First-principles data

Task: estimate the HSE06 result for a zirconium–gallium defect pair (Zr_Al–Ga_Al) in α-Al2O3 (space group R-3c) (charge 0, spin 1/2, about C1 symmetry, nucleus: Al with 6 O at 1.82 to 1.98 Å, 3.64 Å from the atom with the most spin) (remark: this charge is never the stable one; the isotropic part lacks core polarization).
Answer: a_iso(²⁷Al) 16.0 MHz and ²⁷Al dipolar hyperfine coupling b (A∥ = a_iso + 2b) 0.91 MHz

Q: What does PBEsol on HSE06 geometries give for Hf on Al's site next to Zn on Al's site in wurtzite AlN (space group P63mc) (charge +1, spin 1/2, about Cs symmetry, nucleus: Al with 4 N at 1.87 to 1.90 Å, 1.9 Å from the atom with the most spin) (remark: the isotropic part lacks core polarization)?
A: The a_iso(²⁷Al) is -15.9 MHz and the ²⁷Al dipolar hyperfine coupling b (A∥ = a_iso + 2b) is 0.70 MHz.